A 2D form of beta-indium(II) selenide (P6_3/mmc) (3L) was studied in PBE+D3(BJ), where its average nearest-neighbor distance equals 2.655 Å, its out-of-plane distance between the outermost atoms equals 22.11 Å and its mean interlayer distance equals 8.370 Å.
Within PBE, a δ-tungsten mononitride(11-20) slab (P-6m2) (10.0 Å thin film) is found to have an average nearest-neighbor distance of 2.152 Å, a vertical distance between the film's topmost and bottommost nuclei of 8.462 Å and a shortest nearest-neighbor distance of 2.106 Å.
The (010) surface of NbV (Cmmm) (4.6 Å film) was studied in PBE, where its average nearest-neighbor distance equals 2.576 Å, its vertical distance between the film's topmost and bottommost nuclei equals 2.313 Å and its shortest nearest-neighbor distance equals 2.475 Å.
Within PBE+D3(BJ), a 2D form of rhombohedral BiScSe2Te (R3m) (3L) is found to have an average nearest-neighbor distance of 2.832 Å, an out-of-plane distance between the outermost atoms of 26.27 Å and a mean interlayer distance of 9.702 Å.
an orthorhombic RhPtO4(010) slab (Cmmm) (9.6 Å thin film) was studied in PBEsol, where its average nearest-neighbor distance equals 1.956 Å, its vertical distance between the film's topmost and bottommost nuclei equals 8.852 Å and its shortest nearest-neighbor distance equals 1.903 Å.
Within PBEsol, a δ′-niobium(III) nitride(10-10) slab (5.1 Å thin film) is found to have an average nearest-neighbor distance of 2.117 Å, a vertical distance between the film's topmost and bottommost nuclei of 3.788 Å and a shortest nearest-neighbor distance of 2.102 Å.
an orthorhombic Ni2PI(100) slab (Pmn2_1) (3.5 Å thin film) was studied in PBE, where its average nearest-neighbor distance equals 2.172 Å, its vertical distance between the film's topmost and bottommost nuclei equals 3.333 Å and its shortest nearest-neighbor distance equals 2.071 Å.
Within PBEsol, an orthorhombic PdNiSi2(010) slab (Pmc2_1) (5.8 Å thin film) is found to have an average nearest-neighbor distance of 2.326 Å, a vertical distance between the film's topmost and bottommost nuclei of 4.700 Å and a shortest nearest-neighbor distance of 2.293 Å.
a hcp rhenium(11-20) slab (P6_3/mmc) (9.6 Å thin film) was studied in PBEsol, where its average nearest-neighbor distance equals 2.568 Å, its vertical distance between the film's topmost and bottommost nuclei equals 7.946 Å and its shortest nearest-neighbor distance equals 2.526 Å.
Within PBEsol, an orthorhombic CoNi2Si6(100) slab (Immm) (3.8 Å thin film) is found to have an average nearest-neighbor distance of 2.287 Å, a vertical distance between the film's topmost and bottommost nuclei of 2.062 Å and a shortest nearest-neighbor distance of 2.282 Å.
A (11-20)-oriented film of ordered Mg0.5Cd0.5S (≈8-Å-thick layer, film plane {110} in the underlying cubic frame, outermost S exchanged for Te) was studied in PBEsol, where its average nearest-neighbor distance equals 2.504 Å, its out-of-plane distance between the outermost atoms equals 7.540 Å and its substituent–host NN distance in the slab equals 2.676 Å.
an orthorhombic ordered Hf0.5Ti0.5Si(010) slab (Pmc2_1) (15.3 Å thin film) was studied in PBEsol, where its average nearest-neighbor distance equals 2.502 Å, its vertical distance between the film's topmost and bottommost nuclei equals 14.35 Å and its shortest nearest-neighbor distance equals 2.373 Å.
a cubic Mo4GaS8(001) slab (F-43m) (4.8 Å thin film) was studied in PBEsol, where its average nearest-neighbor distance equals 2.300 Å, its vertical distance between the film's topmost and bottommost nuclei equals 2.803 Å and its shortest nearest-neighbor distance equals 2.294 Å.
an orthorhombic ordered PtGe0.5Si0.5(100) slab (Pmn2_1) (7.3 Å thin film) was studied in PBE, where its average nearest-neighbor distance equals 2.418 Å, its vertical distance between the film's topmost and bottommost nuclei equals 5.917 Å and its shortest nearest-neighbor distance equals 2.355 Å.
The (110) surface of Fe2CoPd (P4/mmm) (3.8 Å film) was studied in PBEsol, where its average nearest-neighbor distance equals 2.374 Å, its vertical distance between the film's topmost and bottommost nuclei equals 1.909 Å and its shortest nearest-neighbor distance equals 2.298 Å.
A 2D form of monoclinic Sn2GeSe6 (C2/m) (2L) was studied in PBE+D3(BJ), where its average nearest-neighbor distance equals 2.648 Å, its out-of-plane distance between the outermost atoms equals 9.269 Å and its mean interlayer distance equals 5.979 Å.
Within PBEsol, the (001) surface of Li2Pt3B (P4332) (5.1 Å film) is found to have an average nearest-neighbor distance of 2.249 Å, a vertical distance between the film's topmost and bottommost nuclei of 4.565 Å and a shortest nearest-neighbor distance of 2.050 Å.
a tetragonal Cs2SnBr2I4(101) slab (I4/mmm) (6.8 Å thin film) was studied in PBE, where its average nearest-neighbor distance equals 3.014 Å, its vertical distance between the film's topmost and bottommost nuclei equals 3.499 Å and its shortest nearest-neighbor distance equals 2.690 Å.
Within PBEsol, a rhombohedral AgBiPI(11-20) slab (R3m) (8.1 Å thin film) is found to have an average nearest-neighbor distance of 2.540 Å, a vertical distance between the film's topmost and bottommost nuclei of 7.256 Å and a shortest nearest-neighbor distance of 2.389 Å.
Within PBE, a trigonal Hf2TiN3(10-10) slab (P-3m1) (8.2 Å thin film) is found to have an average nearest-neighbor distance of 2.086 Å, a vertical distance between the film's topmost and bottommost nuclei of 7.006 Å and a shortest nearest-neighbor distance of 1.924 Å.
a rhombohedral TiNbC2(10-10) slab (R-3m) (5.4 Å thin film) was studied in PBE, where its average nearest-neighbor distance equals 2.020 Å, its vertical distance between the film's topmost and bottommost nuclei equals 4.188 Å and its shortest nearest-neighbor distance equals 1.997 Å.
a rhombohedral ordered Hf0.5Zr0.5Se2(11-20) slab (R-3m) (7.5 Å thin film) was studied in PBE, where its average nearest-neighbor distance equals 2.649 Å, its vertical distance between the film's topmost and bottommost nuclei equals 5.391 Å and its shortest nearest-neighbor distance equals 2.626 Å.
Within PBE, a tetragonal Sr2HfSnO6(100) slab (I4/m) (8.7 Å thin film) is found to have an average nearest-neighbor distance of 2.123 Å, a vertical distance between the film's topmost and bottommost nuclei of 7.879 Å and a shortest nearest-neighbor distance of 1.935 Å.
Within PBE, the (110) surface of beta-Y2Si2O7 (C2/m) (16.3 Å film) is found to have an average nearest-neighbor distance of 1.748 Å, a vertical distance between the film's topmost and bottommost nuclei of 15.11 Å and a shortest nearest-neighbor distance of 1.625 Å.